2H-MoS2 (P63/mmc) with Te on 1% of the S sites (3.7×10²⁰ cm⁻³), bulk layered crystal, periodic array of neutral dopants, at the undoped r2SCAN+rVV10 lattice, no spin-orbit coupling by LAK on r²SCAN+rVV10 geometries (remark: not checked against measurements) => undoped-host energy of the K conduction-band valley measured from the conduction band minimum 0.038 eV, doped-minus-undoped energy of the conduction valley at K relative to the conduction band edge 0.024 eV
MoTe2 (2H polytype, P63/mmc) containing 2.6×10²⁰ O atoms per cm³ on 1% of its Te lattice sites, bulk layered crystal, periodic array of neutral dopants, at the undoped r2SCAN+rVV10 lattice, no spin-orbit coupling by LAK on r²SCAN+rVV10 geometries (remark: not checked against measurements) => undoped-host energy of the K conduction-band valley measured from the conduction band minimum 0.171 eV, doped-minus-undoped energy of the conduction valley at K relative to the conduction band edge -0.048 eV, depth of the valence valley at K below the valence band edge in the undoped host 0.025 eV, Δ depth of the K valence valley below the valence band edge, doped vs. undoped 0.046 eV